First-principles data

1. Hf3PdCoAgAl3 (P-6): r2SCAN E_f -0.50 eV/atom
2. In3AuAl3Ge2 (P-62m), +2.4% biaxial strain in the (10-10) plane, other dimensions held: PBEsol mean density of states in a window of roughly ±0.2 eV centred on EF 0.402 states/eV per atom, half-trace of the in-plane stress tensor (compression negative) 3.427 GPa
3. MgCdSn4O6 (Pm), +2% biaxial strain in the (001) plane: r2SCAN+D3(BJ) calculated bandgap energy 0.57 eV
4. Ta2Mn (I4/mmm): PBEsol K0 241 GPa
5. TiIrO4 (I41md): HSE06 mean density of states in a window of roughly ±0.4 eV centred on EF 0.289 states/eV per atom
6. Hg4Se3Te (R3m), +2% biaxial strain in the (0001) plane: r2SCAN lattice parameter along the a axis 4.538 Å, c-axis lattice parameter 42.84 Å, ρ 7.608 g cm⁻³, mean nearest-neighbor separation 2.710 Å, minimum distance from Hg to its nearest neighbors 2.676 Å, maximum first-shell Hg–neighbour separation r_max 2.849 Å
7. CdN3 (P21/c): HSE03 calculated bandgap energy 2.12 eV
8. D022 TaPd3 (I4/mmm): PBEsol+DMFT largest local d moment surviving at long times in the paramagnet 0.023 μB, maximum instantaneous local moment of a d shell 0.771 μB, mass enhancement m*/m 1.014
9. Sc5PdSn4 (P4/mmm): PBEsol+DMFT largest local d moment surviving at long times in the paramagnet 0.000 μB, maximum instantaneous local moment of a d shell 0.745 μB, mass enhancement m*/m 1.001
10. Fe4CoIn5 (P4/mmm): SevenNet-l3i5 (machine-learned potential) cell volume per atom 15.9 Å³ per atom
11. Ru4AgGa5 (P4/mmm): AM05 mean density of states in a window of roughly ±0.2 eV centred on EF 0.611 states/eV per atom
12. RbCoO2 (P63/mmc): AM05 GH 80.68 GPa, Young's modulus (Voigt–Reuss–Hill average) 202.6 GPa, elastic tensor component C11 268.3 GPa, elastic tensor component C12 92.06 GPa, elastic tensor component C13 66.53 GPa
13. Pt3TeSSe4 (P3m1): r2SCAN reflectance R at λ = 589 nm 49.41 %, refractive index at 589 nm 3.767, k at 589 nm 2.658, refractive index at 193 nm 1.900, k at 193 nm 1.711
14. Rh6Pt (C2/m), +0.8% uniaxial strain along [010]: HSE06 cell volume per atom 13.8 Å³ per atom
15. Na2SnSeTe (P21/m): mTASK calculated bandgap energy 1.71 eV
16. OsFeP2 (P21/m): PBEsol ρ 10.43 g cm⁻³, mean nearest-neighbor separation 2.259 Å, lattice parameter along the a axis 5.334 Å, b-axis lattice constant 3.087 Å, c-axis lattice parameter 5.962 Å, β (conventional cell) 91.70 degrees
17. TaV3Pd4 (Pmm2): rSCAN mean density of states in a window of roughly ±0.2 eV centred on EF 0.819 states/eV per atom
18. Ru2VO6 (P-421m): SevenNet-l3i5 (machine-learned potential) K0 216 GPa
19. TiNbSn2As2 (P4mm), +3% biaxial strain in the (001) plane: PET-MAD-S 1.6 (machine-learned potential) strain-induced change in total energy 28.57 meV atom⁻¹, half-trace of the in-plane stress tensor (compression negative) 6.959 GPa
20. Ag2SnGeSi2P6 (P1), P1 order with 57% unlike pairs: LDA (remark: doubtful: it includes the strain energy of another functional's geometry) E_f -0.04 eV/atom
21. Sr2ScRuO6 (Fm-3m): HSE06 (remark: not the ground state) calculated bandgap energy 1.87 eV
22. W5Mn3 (I4/mmm): PBEsol (remark: doubtful) lowest optical phonon frequency at Γ (imaginary shown as negative) 111.1 1/cm
23. cadmium dolomite (MgCdC2O6), -3% uniaxial strain along [11-20]: HSE06 average electron effective mass 0.94 m_0
24. IrNi (I41/amd): RPA@r2SCAN E_f -0.01 eV/atom